Calculated properties

Crystal	Space group	Case	Functional	Remark	Computed direct band gap [eV]
SnC	P-6m2	-	GW (G₀W₀@PBE)	-	1.518
Ru4GeSi3	R3	-3% biaxial strain in the (0001) plane	HSE06@PBE	doubtful: the step to a band edge, which was taken from another method's bands, may not hold here	0.274